Simulation summary

Formula; Symmetry; Theory; DOS(EF) [per eV per atom]
Y6Rh5Zn; Immm; r2SCAN meta-GGA; 0.50
Se2 Ti1; P-3c1, no. 165; r2SCAN+rVV10; 0.083
Ag1 Hf1 Zn14; Amm2, no. 38; r2SCAN meta-GGA; 0.24
Ba1 Ga3 Ni2; Cmcm, no. 63; r2SCAN meta-GGA; 0.47
Mg3Ag5; Cmmm; r2SCAN meta-GGA; 0.29
Ba2Zn3Ga5; Ibam; r2SCAN meta-GGA; 0.35
Ba3 Zn2; P4/mmm, no. 123; r2SCAN meta-GGA; 0.84
S1 Se2 Zr2; C2/c, no. 15; r2SCAN meta-GGA; 0.50